Relaxed structures from a DFT study of interstitial H near the interface of Al2O3 on Ge(001)

They can include metastable forms and reference structures, such as a clean host or a free molecule. Learned potentials proposed many of the starting structures, and made any amorphous part.

A periodic cell (Al52Ge96H5O90, charge +1), relaxed in r2SCAN:
243
Lattice="11.3521 0 0 0 11.3521 0 0.9681 0.4424 29.8057" pbc="T T T"
O 8.519 8.741 0.064
Ge 5.009 10.571 0.43
Ge 2.045 1.951 0.52
Ge 4.387 4.234 0.489
Ge 7.456 1.425 0.675
Ge 10.585 4.881 0.745
Ge 1.068 6.54 0.829
Ge 7.454 7.443 0.834
Ge 9.864 9.71 0.882
Ge 3.343 0.32 1.895
Ge 5.968 2.939 1.919
Ge 0.289 3.034 1.923
Ge 3.072 5.742 1.968
Ge 5.828 8.803 1.981
Ge 8.842 5.859 2.111
Ge 0.232 8.478 2.078
Ge 8.76 0.076 2.183
Ge 1.747 10.128 3.227
Ge 4.463 7.261 3.34
Ge 10.274 1.558 3.391
Ge 7.331 4.413 3.375
Ge 4.626 1.602 3.502
Ge 1.754 4.307 3.471
Ge 7.329 10.011 3.543
Ge 10.181 7.239 3.63
Ge 0.355 0.143 4.782
Ge 8.794 2.982 4.787
Ge 5.93 5.861 4.787
Ge 3.079 8.69 4.768
Ge 5.974 0.138 4.912
Ge 3.157 2.951 4.912
Ge 0.31 5.753 4.875
Ge 8.765 8.659 4.978
Ge 1.695 7.25 6.243
Ge 4.514 10.061 6.248
Ge 1.728 1.527 6.292
Ge 7.411 1.571 6.278
Ge 4.556 4.434 6.261
Ge 10.212 4.367 6.259
Ge 7.34 7.209 6.309
Ge 10.249 10.114 6.259
Ge 8.836 0.165 7.696
Ge 0.277 2.961 7.676
Ge 5.974 3 7.673
Ge 3.128 5.842 7.67
Ge 8.803 5.791 7.679
Ge 0.274 8.654 7.673
Ge 5.932 8.663 7.685
Ge 3.137 11.463 7.699
Ge 4.56 1.556 9.101
Ge 10.237 1.57 9.127
Ge 1.702 4.404 9.088
Ge 7.406 4.383 9.101
Ge 4.532 7.249 9.1
Ge 10.205 7.228 9.11
Ge 1.701 10.059 9.087
Ge 7.383 10.081 9.093
Ge 6.006 0.171 10.54
Ge 3.091 2.945 10.508
Ge 8.804 2.971 10.536
Ge 5.988 5.833 10.463
Ge 11.647 5.82 10.536
Ge 3.099 8.649 10.501
Ge 8.783 8.652 10.528
Ge 11.672 11.496 10.499
Ge 4.561 4.401 11.815
Ge 10.25 4.354 11.947
Ge 4.512 10.086 11.873
Ge 10.228 10.118 11.884
Ge 1.685 1.527 12
Ge 7.436 1.569 12.014
Ge 7.35 7.22 11.954
Ge 1.696 7.278 11.97
Ge 3.175 5.785 13.246
Ge 5.935 3.051 13.303
Ge 8.827 5.785 13.323
Ge 5.878 8.68 13.303
Ge 11.624 8.774 13.353
Ge 3.141 11.441 13.39
Ge 8.948 11.517 13.412
Ge 11.552 2.873 13.451
Ge 1.804 4.319 14.629
Ge 7.36 10.099 14.615
Ge 4.655 1.5 14.719
Ge 4.475 7.217 14.742
Ge 10.196 7.309 14.683
Ge 7.448 4.333 14.776
Ge 1.646 10.162 14.918
Ge 10.129 1.626 15.138
Ge 11.777 5.891 15.824
Ge 6.451 0.509 15.983
Ge 6.256 6.07 15.979
Ge 8.574 8.584 16.033
Ge 3.11 2.798 16.087
Ge 2.796 8.377 16.15
Ge 7.952 2.475 16.35
Ge 0.569 0.442 16.561
O 7.444 7.268 16.686
O 1.515 7.069 16.822
H 11.06 5.209 17.003
O 1.78 1.903 17.081
O 6.351 3.117 17.39
O 9.132 9.48 17.405
H 5.95 11.53 17.378
O 3.608 9.134 17.473
O 3.573 3.558 17.64
O 5.777 5.851 17.714
O 8.708 2.345 18.046
O 11.691 11.021 18.094
O 6.511 9.182 18.246
Al 5.246 4.229 18.383
Al 6.616 7.344 18.527
Al 1.863 3.138 18.55
Al 1 6.772 18.569
Al 4.804 9.191 18.693
O 1.678 5.095 18.821
Al 7.043 2.422 18.97
O 11.43 3.073 18.953
Al 8.333 9.371 18.985
O 1.248 8.339 19.19
O 5.804 1.275 19.321
O 10.76 6.217 19.319
O 8.152 7.569 19.391
Al 11.686 9.797 19.38
Al 9.891 2.266 19.489
O 5.07 7.678 19.564
O 6.622 3.969 19.731
O 4.369 4.775 19.827
O 10.046 9.19 19.9
Al 11.238 4.592 20.008
O 4.476 10.381 19.961
O 7.736 10.658 20.104
O 2.502 3.003 20.215
O 8.142 1.926 20.327
Al 2.709 4.916 20.325
Al 9.798 7.428 20.311
Al 6.033 11.269 20.29
O 10.301 0.732 20.535
O 9.798 3.761 20.67
O 1.364 10.7 20.697
Al 5.627 4.429 21.125
O 2.946 6.569 21.067
Al 3.096 10.465 21.094
Al 4.501 7.477 21.235
Al 8.615 0.41 21.257
O 1.071 4.95 21.294
Al 11.651 0.46 21.648
Al 8.435 3.153 21.597
O 5.643 6.132 21.702
O 11.169 7.356 21.714
O 8.773 7.072 21.833
Al 2.743 2.4 21.866
Al 1.399 6.599 21.925
O 3.451 0.647 22.021
O 3.5 8.967 22.005
H 8.81 9.49 22.017
O 4.599 3.288 22.069
O 6.286 8.53 22.107
O 6.277 11.446 22.101
O 0.985 1.91 22.325
O 7.303 4.255 22.332
Al 7.066 6.973 22.287
O 8.799 1.655 22.564
O 8.63 10.248 22.603
Al 4.868 0.583 23.11
Al 10.055 7.083 23.06
Al 6.616 9.848 23.187
O 11.3 10.91 23.16
O 2.594 3.266 23.489
O 1.715 6.725 23.59
Al 4.313 3.457 23.818
Al 3.767 9.01 23.776
O 5.009 10.346 23.91
Al 0.918 2.702 24.049
O 7.399 6.45 23.954
Al 7.117 4.593 24.095
Al 9.887 10.245 24.093
O 10.391 5.77 24.225
O 10.021 8.444 24.175
O 4.811 1.82 24.34
Al 8.845 1.84 24.286
O 10.286 2.885 24.414
O 4.435 7.572 24.381
O 7.351 2.768 24.547
O 5.315 4.772 24.529
Al 1.068 10.942 24.578
Al 12.143 5.914 24.725
O 2.543 9.981 24.665
O 7.118 9.133 24.835
O 8.96 11.533 24.935
O 1.335 1.252 25.064
O 0.88 4.229 25.18
Al 9.932 4.389 25.386
Al 7.632 7.465 25.382
Al 4.896 6.328 25.453
O 11.174 10.094 25.559
O 8.155 4.711 25.663
Al 10.717 8.224 25.956
Al 5.155 1.462 26.085
O 12.016 6.964 26.144
O 6.559 11.715 26.183
Al 7.293 3.241 26.314
Al 6.402 9.961 26.311
O 9.04 7.639 26.407
Al 3.231 10.126 26.387
O 3.71 0.557 26.475
O 6.334 6.887 26.474
O 2.764 3.089 26.676
O 3.761 5.867 26.725
Al 8.371 11.664 26.721
Al 2.124 1.437 26.802
O 8.52 2.135 26.839
O 5.659 2.969 26.829
Al 0.906 3.829 26.964
O 10.445 4.049 27.038
O 2.742 8.49 26.975
O 4.862 9.577 26.971
O 1.67 10.956 27.223
Al 2.137 6.818 27.289
O 7.912 9.947 27.322
O 11.921 2.157 27.492
Al 11.249 10.576 27.461
O 9.962 11.736 27.548
Al 3.454 4.345 27.637
O 10.715 8.904 27.643
Al 10.124 2.272 27.75
O 1.762 5.079 27.872
Al 8.982 8.658 27.966
Al 6.389 6.816 28.291
Al 3.868 8.594 28.455
O 6.215 5.177 28.866
O 7.999 7.443 28.899
H 5.526 10.524 28.887
O 2.597 1.351 28.972
O 2.552 7.304 28.987
Al 2.115 11.03 29.004
O 5.25 7.79 29.08
H 10.973 5.058 29.176
O 11.746 10.8 29.304
O 9.563 2.597 29.397
O 3.944 3.764 29.373
O 3.277 9.909 29.456
O 7.303 0.743 29.651

A periodic cell (Al52Ge96H5O90, charge +1), relaxed in r2SCAN:
243
Lattice="11.3521 0 0 0 11.3521 0 0.9681 0.4424 29.8057" pbc="T T T"
O 8.51 8.752 0.081
Ge 5.016 10.582 0.422
Ge 2.048 1.961 0.526
Ge 4.387 4.239 0.488
Ge 7.464 1.435 0.683
Ge 10.589 4.885 0.744
Ge 1.071 6.543 0.834
Ge 7.452 7.446 0.839
Ge 9.864 9.716 0.89
Ge 3.348 0.325 1.892
Ge 5.968 2.944 1.92
Ge 0.291 3.039 1.925
Ge 3.074 5.744 1.972
Ge 5.824 8.808 1.977
Ge 8.844 5.86 2.109
Ge 0.233 8.48 2.08
Ge 8.76 0.079 2.189
Ge 1.752 10.13 3.223
Ge 4.465 7.264 3.339
Ge 10.277 1.561 3.392
Ge 7.335 4.416 3.373
Ge 4.629 1.603 3.501
Ge 1.756 4.308 3.472
Ge 7.327 10.011 3.541
Ge 10.183 7.238 3.629
Ge 0.36 0.143 4.779
Ge 8.797 2.983 4.786
Ge 5.933 5.863 4.784
Ge 3.08 8.692 4.766
Ge 5.977 0.139 4.91
Ge 3.16 2.95 4.91
Ge 0.313 5.753 4.873
Ge 8.766 8.658 4.974
Ge 1.697 7.25 6.239
Ge 4.517 10.06 6.245
Ge 1.732 1.526 6.29
Ge 7.414 1.57 6.274
Ge 4.559 4.434 6.256
Ge 10.216 4.367 6.256
Ge 7.344 7.208 6.306
Ge 10.252 10.113 6.252
Ge 8.841 0.163 7.689
Ge 0.281 2.959 7.671
Ge 5.977 2.998 7.668
Ge 3.13 5.84 7.663
Ge 8.808 5.79 7.675
Ge 0.275 8.652 7.666
Ge 5.936 8.661 7.68
Ge 3.141 11.461 7.695
Ge 4.564 1.553 9.096
Ge 10.241 1.567 9.12
Ge 1.706 4.401 9.082
Ge 7.414 4.378 9.094
Ge 4.535 7.245 9.091
Ge 10.211 7.224 9.106
Ge 1.702 10.055 9.077
Ge 7.389 10.077 9.085
Ge 5.994 5.827 10.449
Ge 6.013 0.167 10.53
Ge 3.096 2.942 10.501
Ge 8.809 2.965 10.53
Ge 11.651 5.814 10.532
Ge 3.099 8.643 10.488
Ge 8.789 8.649 10.522
Ge 11.676 11.492 10.489
Ge 4.574 4.394 11.805
Ge 10.254 4.346 11.943
Ge 7.353 7.211 11.939
Ge 4.514 10.081 11.853
Ge 10.234 10.116 11.875
Ge 1.689 1.523 11.989
Ge 7.443 1.562 12.008
Ge 1.703 7.271 11.962
Ge 3.191 5.78 13.234
Ge 5.943 3.044 13.298
Ge 8.823 5.774 13.313
Ge 5.875 8.67 13.279
Ge 11.63 8.768 13.339
Ge 11.557 2.862 13.448
Ge 3.152 11.44 13.369
Ge 8.956 11.512 13.408
Ge 1.829 4.305 14.609
Ge 7.355 10.085 14.586
Ge 4.663 1.49 14.711
Ge 4.495 7.206 14.735
Ge 10.193 7.304 14.662
Ge 7.456 4.316 14.777
Ge 1.664 10.159 14.891
Ge 10.132 1.618 15.146
Ge 11.783 5.877 15.771
Ge 6.455 0.487 15.973
Ge 6.264 6.05 15.988
Ge 8.55 8.56 16.006
Ge 3.126 2.789 16.087
Ge 2.812 8.374 16.126
Ge 7.943 2.459 16.37
Ge 0.592 0.428 16.537
O 7.463 7.232 16.697
O 1.51 7.071 16.779
H 11.085 5.176 16.949
O 1.788 1.897 17.074
O 6.378 3.123 17.394
O 9.072 9.49 17.366
H 5.94 11.49 17.358
O 3.573 9.093 17.499
O 3.591 3.532 17.648
O 5.767 5.839 17.724
O 8.702 2.299 18.068
O 11.764 10.963 18.053
O 6.484 9.128 18.239
Al 5.247 4.21 18.395
Al 1.862 3.119 18.55
Al 1.008 6.722 18.498
Al 6.591 7.313 18.554
Al 4.781 9.162 18.71
O 1.709 5.075 18.792
Al 7.047 2.404 18.989
O 11.422 3.028 18.957
Al 8.299 9.385 18.956
O 10.73 6.159 19.166
O 1.234 8.248 19.246
O 5.765 1.286 19.273
O 8.141 7.543 19.427
Al 11.72 9.767 19.351
Al 9.866 2.201 19.519
O 5.047 7.662 19.605
O 6.621 3.956 19.743
O 4.37 4.776 19.836
O 10.054 9.191 19.762
Al 11.189 4.56 19.953
O 4.457 10.379 19.952
Al 9.842 7.449 20.116
O 7.689 10.637 20.077
O 2.498 3 20.221
Al 2.71 4.899 20.331
Al 6.009 11.295 20.258
O 8.107 1.874 20.363
O 10.261 0.682 20.553
O 9.764 3.74 20.651
O 1.35 10.678 20.691
Al 5.628 4.421 21.136
Al 3.085 10.47 21.097
O 1.026 4.963 21.225
O 2.957 6.524 21.19
Al 4.507 7.499 21.296
Al 8.556 11.656 21.35
O 11.024 7.28 21.485
Al 8.423 3.113 21.613
Al 11.617 0.433 21.653
O 5.647 6.121 21.716
Al 1.307 6.63 21.777
Al 2.718 2.374 21.863
O 3.44 0.645 22.023
O 8.714 7.474 22.038
O 3.463 8.982 22.019
O 6.261 11.498 22.047
O 4.61 3.274 22.073
H 8.672 8.47 22.07
O 6.157 8.528 22.166
O 0.961 1.892 22.319
O 7.324 4.257 22.353
Al 6.974 7.008 22.402
O 8.814 1.649 22.591
O 8.514 10.252 22.666
Al 4.881 0.599 23.092
Al 10.356 7.154 23.122
Al 6.718 9.892 23.154
O 11.267 10.896 23.165
O 2.572 3.276 23.456
O 1.057 6.918 23.457
Al 4.29 3.449 23.814
Al 3.816 9.066 23.778
O 5.068 10.372 23.903
Al 0.899 2.702 24.048
O 7.321 6.419 24.008
Al 9.772 10.266 24.018
Al 7.083 4.568 24.122
O 10.081 8.489 24.205
O 4.795 1.821 24.341
Al 8.845 1.839 24.308
O 10.267 5.763 24.293
O 4.297 7.528 24.354
O 10.27 2.909 24.451
O 5.278 4.762 24.534
O 7.344 2.761 24.582
Al 1.037 10.934 24.583
O 2.554 10.005 24.661
Al 12.023 5.912 24.773
O 7.119 9.108 24.844
O 8.981 11.563 24.999
O 1.324 1.253 25.055
O 0.931 4.25 25.156
Al 9.83 4.392 25.427
Al 4.888 6.339 25.449
Al 7.648 7.458 25.408
O 11.188 10.122 25.613
O 8.076 4.713 25.728
Al 10.737 8.29 25.978
Al 5.141 1.454 26.084
O 12.026 6.987 26.158
O 6.556 11.726 26.2
Al 6.409 9.964 26.301
Al 7.252 3.228 26.359
O 9.059 7.656 26.419
Al 3.219 10.133 26.392
O 3.7 0.559 26.478
O 6.316 6.91 26.482
O 2.757 3.088 26.664
O 3.766 5.869 26.73
Al 2.114 1.437 26.794
O 5.611 2.967 26.847
Al 8.37 11.678 26.759
O 8.499 2.155 26.9
Al 0.913 3.836 26.948
O 10.452 4.072 27.036
O 2.737 8.496 26.987
O 4.859 9.579 26.95
O 1.673 10.969 27.244
Al 2.147 6.817 27.3
O 7.907 9.955 27.336
O 11.914 2.168 27.483
Al 11.247 10.6 27.476
Al 3.469 4.333 27.625
O 9.953 11.755 27.604
O 10.718 8.923 27.681
Al 10.124 2.285 27.776
O 1.771 5.077 27.868
Al 8.984 8.671 27.979
Al 6.384 6.829 28.296
Al 3.869 8.605 28.46
O 6.21 5.186 28.863
O 7.999 7.448 28.904
H 5.535 10.538 28.877
O 2.593 1.367 28.981
O 2.563 7.304 28.995
Al 2.121 11.043 29.017
O 5.254 7.808 29.09
H 10.981 5.064 29.173
O 11.754 10.818 29.326
O 9.583 2.627 29.428
O 3.947 3.768 29.374
O 3.284 9.921 29.462
O 7.314 0.756 29.65

A periodic cell (Al52Ge96H5O90, charge -1), relaxed in r2SCAN:
243
Lattice="11.3521 0 0 0 11.3521 0 0.9681 0.4424 29.8057" pbc="T T T"
O 8.534 8.752 0.087
Ge 5.036 10.556 0.428
Ge 2.094 1.96 0.53
Ge 4.42 4.227 0.477
Ge 7.509 1.401 0.699
Ge 10.62 4.867 0.733
Ge 1.1 6.532 0.807
Ge 7.481 7.441 0.825
Ge 9.904 9.702 0.869
Ge 3.381 0.312 1.899
Ge 6.004 2.927 1.913
Ge 0.326 3.027 1.923
Ge 3.102 5.73 1.957
Ge 5.852 8.784 1.983
Ge 8.873 5.848 2.098
Ge 0.265 8.462 2.07
Ge 8.806 0.048 2.202
Ge 1.783 10.109 3.223
Ge 4.494 7.239 3.34
Ge 10.318 1.541 3.393
Ge 7.369 4.399 3.37
Ge 4.671 1.584 3.505
Ge 1.789 4.295 3.469
Ge 7.364 9.982 3.545
Ge 10.217 7.218 3.623
Ge 0.394 0.119 4.785
Ge 8.833 2.96 4.784
Ge 5.962 5.837 4.788
Ge 3.112 8.668 4.768
Ge 6.017 0.115 4.913
Ge 3.191 2.931 4.91
Ge 0.344 5.733 4.875
Ge 8.798 8.628 4.981
Ge 1.73 7.226 6.245
Ge 4.553 10.034 6.247
Ge 1.767 1.501 6.296
Ge 7.453 1.546 6.277
Ge 10.251 4.339 6.261
Ge 4.588 4.409 6.265
Ge 7.374 7.18 6.316
Ge 10.282 10.089 6.259
Ge 8.871 0.135 7.703
Ge 0.313 2.93 7.686
Ge 6.009 2.967 7.671
Ge 3.159 5.815 7.678
Ge 8.834 5.752 7.682
Ge 0.304 8.625 7.673
Ge 5.964 8.634 7.693
Ge 3.178 11.433 7.7
Ge 4.605 1.518 9.105
Ge 10.271 1.537 9.14
Ge 7.434 4.346 9.107
Ge 1.742 4.368 9.102
Ge 4.566 7.216 9.112
Ge 10.239 7.189 9.105
Ge 1.737 10.027 9.082
Ge 7.417 10.05 9.104
Ge 3.147 2.908 10.516
Ge 8.82 2.927 10.547
Ge 6.015 5.789 10.475
Ge 11.672 5.781 10.543
Ge 3.128 8.621 10.505
Ge 8.808 8.596 10.524
Ge 0.361 11.457 10.501
Ge 6.041 11.489 10.56
Ge 4.621 4.339 11.852
Ge 4.535 10.055 11.886
Ge 10.263 10.057 11.861
Ge 1.745 1.483 11.999
Ge 10.245 4.334 11.951
Ge 1.728 7.238 11.969
Ge 7.377 7.17 11.967
Ge 7.458 1.54 12.052
Ge 3.204 5.732 13.235
Ge 5.907 8.639 13.3
Ge 11.638 8.716 13.347
Ge 11.597 2.85 13.398
Ge 5.971 2.998 13.405
Ge 8.806 5.716 13.373
Ge 3.218 11.439 13.427
Ge 8.943 11.407 13.387
Ge 1.816 4.279 14.615
Ge 7.297 10.112 14.645
Ge 4.538 7.129 14.728
Ge 10.191 7.273 14.686
Ge 4.771 1.397 14.857
Ge 7.522 4.215 14.916
Ge 1.712 10.085 14.879
Ge 10.29 1.445 15.017
Ge 11.766 5.838 15.818
Ge 6.325 6.023 16.026
Ge 8.554 8.583 16.014
Ge 3.1 2.738 16.07
Ge 2.815 8.272 16.102
Ge 8.252 2.183 16.188
Ge 6.456 0.338 16.356
Ge 0.658 0.348 16.534
O 7.475 7.256 16.71
O 1.484 7.036 16.807
H 11.051 5.127 16.978
O 1.762 1.841 17.06
O 6.116 3.158 17.402
O 3.573 9.039 17.431
O 9.093 9.52 17.362
O 3.429 3.587 17.612
O 5.719 5.932 17.732
O 8.713 2.418 17.954
O 11.69 10.988 18.066
O 6.412 9.218 18.2
Al 5.137 4.301 18.327
Al 1.801 3.155 18.546
H 5.09 1.22 18.575
Al 0.963 6.814 18.57
Al 6.572 7.43 18.565
Al 4.712 9.204 18.7
Al 7.057 2.562 18.832
O 1.602 5.129 18.838
O 11.382 3.101 18.909
Al 8.372 9.454 18.989
O 5.813 1.26 19.204
O 1.281 8.362 19.192
O 10.716 6.284 19.297
O 8.11 7.665 19.411
Al 11.691 9.804 19.394
Al 9.847 2.278 19.496
O 5.055 7.738 19.636
O 6.557 4.011 19.727
O 4.271 10.571 19.73
O 4.241 4.749 19.761
O 10.06 9.197 19.844
O 7.752 10.826 19.923
Al 11.199 4.648 19.962
O 8.097 2.049 20.236
O 2.418 3.01 20.224
Al 9.75 7.47 20.334
Al 6.004 11.177 20.316
Al 2.62 4.951 20.353
O 10.217 0.784 20.52
O 9.768 3.834 20.613
O 1.31 10.733 20.707
Al 5.452 4.362 21.03
O 2.954 6.573 21.126
Al 3.069 10.519 21.05
Al 8.347 0.489 21.328
O 1.002 5.01 21.287
Al 4.578 7.471 21.337
H 5.972 9.923 21.319
Al 8.403 3.248 21.543
Al 11.534 0.471 21.632
O 5.561 5.963 21.672
O 11.144 7.425 21.734
O 6.378 0.813 21.805
O 8.768 6.899 21.806
Al 2.678 2.374 21.872
Al 1.375 6.655 21.936
O 3.473 0.683 21.98
O 3.519 9.028 21.954
O 4.516 3.269 22.05
O 0.935 1.883 22.344
Al 7.085 6.598 22.301
O 6.183 8.118 22.32
O 7.402 4.381 22.413
O 8.834 1.799 22.516
O 8.353 10.384 22.608
Al 5.037 0.745 22.929
Al 6.709 9.647 22.986
Al 10.008 7.091 23.059
O 11.191 10.894 23.136
O 2.541 3.268 23.491
O 1.687 6.716 23.602
Al 3.882 9.15 23.698
O 5.192 10.45 23.652
Al 4.265 3.484 23.808
Al 9.64 10.254 23.865
O 7.438 6.37 24.032
Al 0.871 2.692 24.057
Al 8.861 1.852 24.234
Al 7.13 4.552 24.189
O 9.936 8.481 24.154
O 4.829 1.863 24.291
O 10.364 5.793 24.265
O 4.376 7.688 24.442
O 10.288 2.892 24.462
O 5.289 4.79 24.524
Al 1.017 10.903 24.515
O 7.368 2.743 24.611
O 2.608 10.063 24.598
Al 12.114 5.92 24.737
O 7.115 9.099 24.818
O 9.025 11.578 24.95
O 1.293 1.22 25.044
O 0.859 4.238 25.203
Al 9.937 4.393 25.436
Al 4.889 6.387 25.422
Al 7.646 7.475 25.376
O 11.285 10.021 25.598
O 8.162 4.665 25.766
Al 10.722 8.266 25.929
Al 5.176 1.468 26.016
O 12.014 6.972 26.157
Al 6.428 9.974 26.248
O 6.583 11.73 26.16
Al 3.24 10.138 26.337
O 3.728 0.575 26.424
Al 7.307 3.199 26.39
O 9.053 7.637 26.409
O 6.335 6.898 26.472
O 2.77 3.086 26.642
Al 2.129 1.425 26.722
O 3.774 5.88 26.708
Al 8.413 11.664 26.705
O 5.64 2.967 26.833
O 4.881 9.608 26.937
O 8.501 2.112 26.992
Al 0.928 3.823 26.976
O 2.752 8.511 26.968
O 10.465 4.027 27.087
O 1.723 10.97 27.235
Al 2.152 6.827 27.266
O 7.924 9.958 27.306
Al 11.3 10.544 27.42
O 11.965 2.147 27.502
O 10.017 11.717 27.534
Al 3.494 4.333 27.591
O 10.717 8.893 27.665
Al 10.165 2.239 27.779
O 1.8 5.073 27.874
Al 8.989 8.664 27.938
Al 6.401 6.826 28.272
Al 3.889 8.62 28.425
O 6.263 5.189 28.874
O 8.01 7.459 28.898
H 5.573 10.518 28.874
O 2.643 1.355 29.011
O 2.563 7.319 28.972
Al 2.157 11.041 28.997
O 5.256 7.794 29.064
H 11 5.024 29.17
O 11.79 10.787 29.303
O 3.982 3.767 29.362
O 9.672 2.544 29.463
O 3.313 9.914 29.469
O 7.348 0.721 29.689
